First-principles data

Calculations on the (111) face of Ru₂ScLu (Fm-3m, No. 225) with GGA-PBEsol yield a surface energy of 2.11 J/m2.

Calculations on Cu₃K₂Ge₅O₁₄ (P-1, No. 2) with r2SCAN+U yield a volume of 13.5 Å³/atom.